B5 Ga1 N3 Sb3 (C2); PBE+D3(BJ); conduction-band effective mass: 0.54 m_e
Mo1 Ru11 (R32), uniaxially strained by +1% along [1-100]; PBE; mean atomic volume: 14.0 A^3/atom
L10 FeNi (P4/mmm); PBE; min. optical phonon freq. at Γ (imag. as negative): 201.0 1/cm
hexagonal gallium(III) phosphide, biaxial ε_∥ = +0.75%, (0001) plane; GFN1-xTB (tight binding); E(ε) − E(0): 1.207 meV per atom; mean in-plane stress σ_∥ (positive = tensile): 1.134 GPa